compound & case & functional & remark & Bader effective charge of ruthenium in the ground state [e] & Bader atomic charge q(Ru) in the core-hole final state, hole charge counted [e] \\
\hline
clean Ru(0001) surface & surface Ru atom (bonded to 9 Ru, and to Hf of the adsorbate; level with the adsorbate-free surface's top heavy atom) beside reacted HfCp2Me2 (split into C11H13Hf (on Ru) and CH3 (on Ru)), surface coverage 0.99 nm⁻² & r²SCAN on r²SCAN+rVV10 geometries & other products may be lower & -0.25 & -0.51 \\
bare RuAl(110) surface & surface Ru atom (bonded to 6 Al and 4 Ru, and to Cl of the adsorbate; level with the adsorbate-free surface's top heavy atom; one of 2 alike) beside reacted NbCl5 (split into Cl3Nb (on Al and Ru) and 2 × Cl (on Al and Ru)), surface coverage 1.00 nm⁻² & r²SCAN on r²SCAN+rVV10 geometries & other products may be lower & -1.61 & -1.47 \\